Compound	Symmetry	Theory	Volume [A^3/atom]
BaCuFeF6	P21/c	r²SCAN+U	13.7
ScCrF5	P21/c	r²SCAN+U	14.8
Mn3Pd2	Immm	r2SCAN meta-GGA	14.7
Ba3Cu2Ga	P-3m1	r2SCAN meta-GGA	37.6
Sc3MgPtP5	R3m	r²SCAN+rVV10	18.4
NbWMn6	P3m1	r2SCAN meta-GGA	14.0
CsSr4YAs4	Pmc21	r2SCAN meta-GGA	34.7
Rb8PbGe3S12	Cm	r²SCAN+rVV10	30.8
MoPdAg2	P2/m	r2SCAN meta-GGA	16.2
LiCaP	Pnma	r2SCAN meta-GGA	19.0
CuGe3	Cmce	r2SCAN meta-GGA	16.9
Sc2ZrFe	Cmcm	DFT (PBEsol)	19.3
Ni5Cm4Hf5Ge4As2F10	R3m	HSE06 hybrid DFT	15.4
(O2)2Al4(F2)F14	Pm	r²SCAN+rVV10	11.7
LaSc3Si3	Cc	r2SCAN meta-GGA	21.2
B20 CoSi	P213	r2SCAN meta-GGA	10.5